Relaxed structures from a DFT study of Si on Hf's site next to interstitial O in HfO2 (Pca21)

They can include metastable forms, forms that only their symmetry keeps from distorting, and reference structures, such as a clean host or a free molecule. Many lattices were held, and may come from another functional. Learned potentials proposed many of the starting structures, and made any amorphous part.

A supercell with the defect (47 Hf, 97 O and 1 Si atoms, charge -1, net moment 1 μB), relaxed in HSE06:
145
Lattice="-5.2461 -10.0602 5.0588 -5.2461 5.0301 -10.1176 5.2461 -5.0301 -10.1176" pbc="T T T"
Hf -0.198 -1.131 -17.74
O -1.41 0.204 -16.493
O -1.418 -4.834 -16.435
O -0.692 -2.152 -15.93
Hf -2.44 -6.207 -15.159
Hf -2.44 -1.154 -15.203
Hf 0.144 -3.835 -15.135
O -1.212 0.195 -13.954
O -3.721 -5.171 -13.88
O -1.17 -4.854 -13.885
O -3.826 -0.19 -13.91
O -1.895 -2.185 -13.451
O -4.513 -7.875 -13.424
O -1.899 -7.214 -13.363
O 0.708 -2.867 -13.343
O -4.503 -2.831 -13.337
Hf -2.79 -8.905 -12.674
Hf -0.179 -1.157 -12.662
Hf -5.349 -6.212 -12.625
Hf -0.168 -6.214 -12.626
Hf -2.756 -3.794 -12.58
Hf 2.436 -3.835 -12.644
Hf -2.792 1.159 -12.623
O -4.023 -10.245 -11.422
O -1.394 -9.842 -11.372
O -4.033 -5.174 -11.356
O 1.2 -5.198 -11.364
O -1.41 -4.87 -11.356
O 3.829 -4.851 -11.438
O -4.037 -0.155 -11.378
O -1.381 0.114 -11.44
O -3.335 -7.866 -10.887
O -0.77 -2.279 -10.945
O -5.984 -2.194 -10.851
O -3.367 2.204 -10.865
O -5.943 -7.22 -10.847
O -0.702 -7.197 -10.814
O 1.91 -2.862 -10.777
O -3.317 -2.804 -10.745
Hf -2.43 -11.224 -10.119
Hf -5.059 -8.895 -10.134
Hf 0.177 -8.883 -10.116
Hf -2.455 -6.212 -10.097
Hf 2.786 -6.178 -10.12
Hf -5.055 -3.836 -10.077
Hf 0.155 -3.836 -10.099
Hf -5.089 1.161 -10.129
Hf -2.302 -1.12 -9.965
O -1.717 0.819 -9.145
O -3.833 -10.243 -8.895
O -1.2 -9.884 -8.864
O -6.462 -4.861 -8.851
O 4.024 -4.819 -8.905
O -0.363 -0.603 -8.92
O -6.504 0.197 -8.861
O -3.836 -5.227 -8.838
O 1.396 -5.13 -8.834
O -1.223 -4.809 -8.829
O -3.934 -0.251 -8.816
O -4.536 -7.886 -8.357
O -1.929 -12.21 -8.285
O 0.718 -7.866 -8.321
O -7.164 -7.205 -8.302
O -1.905 -7.203 -8.313
O 3.311 -7.173 -8.325
O -4.547 -2.878 -8.255
O -7.159 -2.18 -8.323
O -4.587 2.182 -8.328
O 0.617 -2.721 -8.097
O -1.897 -2.111 -8.072
Hf -0.149 -11.257 -7.608
Hf -2.809 -8.896 -7.576
Hf 2.45 -8.881 -7.591
Hf -5.421 -6.231 -7.553
Hf -0.18 -6.201 -7.573
Hf -8.062 -3.877 -7.635
Hf -2.815 -3.866 -7.55
Hf 2.418 -3.777 -7.566
Hf -5.439 -1.161 -7.586
Hf -2.904 1.24 -7.551
Si -0.307 -1.406 -7.361
O -1.396 0.043 -6.523
O -4.015 -10.283 -6.381
O -9.285 -5.217 -6.395
O 1.229 -10.251 -6.321
O -1.373 -9.843 -6.333
O -4.043 -5.189 -6.321
O 1.204 -5.222 -6.316
O -6.67 -4.843 -6.33
O -1.416 -4.848 -6.306
O -4.064 -0.159 -6.293
O -3.373 -7.816 -5.877
O -0.674 -12.242 -5.818
O 1.934 -7.871 -5.803
O -5.961 -7.2 -5.751
O -0.696 -7.201 -5.773
O -8.557 -2.858 -5.818
O -5.936 -2.157 -5.76
O -0.661 -2.164 -5.823
O -3.32 -2.869 -5.731
O 1.954 -2.921 -5.706
O -3.322 2.155 -5.694
Hf 0.19 -13.925 -5.103
Hf -2.377 -11.22 -5.078
Hf -7.684 -6.221 -5.052
Hf -2.456 -6.216 -5.06
Hf -5.084 -3.849 -5.052
Hf -2.482 -1.153 -5.096
Hf -5.027 -8.941 -4.963
Hf 0.222 -8.882 -5.044
Hf 0.18 -3.879 -5.04
O -3.39 -9.854 -4.061
O -9.113 -5.199 -3.85
O -1.227 0.19 -3.891
O -0.996 -9.922 -3.774
O -3.832 -5.221 -3.793
O -6.459 -4.812 -3.806
O -1.2 -4.847 -3.783
O -3.82 -0.199 -3.779
O -1.898 -7.204 -3.274
O 0.702 -2.866 -3.252
O -1.907 -2.186 -3.308
O -1.912 -12.204 -3.243
O -4.588 -7.885 -3.191
O -4.538 -2.87 -3.228
O -7.288 -7.01 -3.09
Hf -0.194 -1.181 -2.57
Hf -2.721 -8.872 -2.517
Hf -5.447 -6.2 -2.518
Hf -0.15 -6.193 -2.51
Hf -2.795 -3.856 -2.535
O -4.18 -10.421 -1.515
O -1.427 -9.906 -1.256
O -4.029 -5.238 -1.255
O -1.422 -4.858 -1.261
O -0.735 -2.173 -0.751
O -3.344 -7.968 -0.698
O -5.964 -7.236 -0.715
O -3.332 -2.847 -0.736
Hf -5.089 -8.977 -0.14
Hf -2.435 -11.275 -0.008
Hf -2.472 -6.228 0.002
O -3.86 -10.269 1.15
O -3.841 -5.218 1.266
O -4.547 -7.916 1.764
